Computed values

## monoclinic In1 Sb1 Se1 (Pm)
r²SCAN+rVV10 results
energy of formation: -0.41 eV/atom

## orthorhombic Ca1 O2 Zn1 (Pmc2$_1$)
HSE results
energy of formation: -2.18 eV/atom

## orthorhombic Cu2 La2 Tl1 (Cmmm)
r²SCAN results
energy of formation: -0.32 eV/atom

## rhombohedral Ta3 W5 (R$\bar{3}$m)
r²SCAN results
energy of formation: -0.10 eV/atom

## half-Heusler MgNiSb
GGA-PBEsol results
energy of formation: -0.42 eV/atom

## Y2CoSi2 (C2/m)
r²SCAN results
energy of formation: -0.77 eV/atom

## orthorhombic As2 Ba2 Zn1 (Ibam)
HSE results
energy of formation: -1.10 eV/atom

## rhombohedral B1 Br2 Zr2 (R$\bar{3}$m)
r²SCAN+rVV10 results
energy of formation: -1.35 eV/atom

## Fe2Co3Al (P-3m1)
r²SCAN results
energy of formation: -0.34 eV/atom

## monoclinic Li1 O4 Si1 Y1 (P2$_1$/c)
r²SCAN results
energy of formation: -3.27 eV/atom

## tetragonal Au2 Sn1 Sr2 (P4/mbm)
r²SCAN+rVV10 results
energy of formation: -0.74 eV/atom

## hexagonal Ba2 Cu1 Rh1 (P6$_3$/mmc)
r²SCAN+rVV10 results
energy of formation: -0.17 eV/atom